When In2NbSbO8 (P2) is calculated with WC (remark: doubtful: it includes the strain energy of another functional's geometry), the formation enthalpy is -1.9 eV/atom.
When Sr3TaN3 (Cmcm) is calculated with vdW-DF2, the formation enthalpy is -1.2 eV/atom.
We ran mBEEF on ScBiRu2O6 (C2/m) (remark: doubtful: it includes the strain energy of another functional's geometry) and found that its formation enthalpy is -1.3 eV/atom.
When Ti2TaIr (Ama2) is calculated with r²SCAN, the formation enthalpy is -0.6 eV/atom.
We ran MS-B86bl on UCu2As2 (P-3m1) and found that its formation enthalpy is -0.3 eV/atom.
We ran PBEsol on CsNaBi2Ti4O12 (Amm2) and found that its formation enthalpy is -2.5 eV/atom.
We ran RPA@r2SCAN on PdAgGa2 (P4/mmm) and found that its formation enthalpy is -0.3 eV/atom.
When TaAg3 (P4/nmm) is calculated with LDA (remark: doubtful: it includes the strain energy of another functional's geometry), the formation enthalpy is 0.1 eV/atom.
We ran vdW-DF-C09 on Sc4GaN5 (I-4m2) (remark: doubtful: it includes the strain energy of another functional's geometry) and found that its formation enthalpy is -1.7 eV/atom.
When Mo2WIr3AlGe2 (Pm) is calculated with r2SCAN+rVV10 (remark: doubtful: it includes the strain energy of another functional's geometry), the formation enthalpy is -0.1 eV/atom.
When CsScFe2F10 (Pmma) is calculated with PBE+U, the formation enthalpy is -3.2 eV/atom.
We ran PET-MAD-S 1.6+D3(BJ) (machine-learned potential) on MgZn3S4 (P-43m) and found that its formation enthalpy is -1.2 eV/atom.
We ran MACE-MPA-0 (machine-learned potential) on Ba3SrCu4O8 (Cm) and found that its formation enthalpy is -1.8 eV/atom.
When Hf5Mo2 (I4/mmm) is calculated with SevenNet-l3i5 (machine-learned potential), the formation enthalpy is 0.0 eV/atom.
When Co2AuCuSn4 (P-3m1) is calculated with PET-OMat-S (machine-learned potential), the formation enthalpy is -0.1 eV/atom.
We ran SCAN+rVV10 on V2Sn3S6Se4 (P3m1) (remark: doubtful: it includes the strain energy of another functional's geometry) and found that its formation enthalpy is -0.6 eV/atom.
When K2H4FeS2O10 (P-1) is calculated with r²SCAN, the formation enthalpy is -1.6 eV/atom.
When MgZnGa (P63/mmc) is calculated with r²SCAN, the formation enthalpy is -0.1 eV/atom.
We ran HSE06 on Sr2Ca2Mg2P2BiSb (Cm) (remark: doubtful: it includes the strain energy of another functional's geometry) and found that its formation enthalpy is -1.1 eV/atom.
We ran MS2 on Sr2Sc2O5 (P4/mmm) (remark: doubtful: it includes the strain energy of another functional's geometry) and found that its formation enthalpy is -3.3 eV/atom.
We ran r²SCAN on Cs2Ru4As3P (Amm2) and found that its formation enthalpy is -0.6 eV/atom.
We ran r²SCAN on WTiO4 (I41md) and found that its formation enthalpy is -2.6 eV/atom.
We ran r²SCAN on Rh4Co5 (I4/mmm) and found that its formation enthalpy is 0.0 eV/atom.
When Ru3Co2Ni5 (R-3m) is calculated with PBEsol, the formation enthalpy is 0.3 eV/atom.